Calculated properties

## (001)-oriented Fe$_2$Co$_2$Al surface in I4/mmm, tetragonal
r²SCAN results
E$_{surf}$: 2.49 J/m2

## ZrNiHg in Cmcm, orthorhombic
r²SCAN results
volume: 17.9 Å3/atom

## (22$\bar{1}$)-oriented LaC$_2$BrO$_6$ surface in C2/c, monoclinic
r2SCAN+rVV10 results
semilocal electron affinity χ = E$_{vac}$ − E$_C$: 3.65 eV
ionisation potential from a semi-local functional: 7.42 eV

## Ni$_4$Pt$_5$ in I4/mmm, tetragonal
r2SCAN+rVV10 results
shear modulus of elasticity: 106 GPa
elastic modulus (E): 278 GPa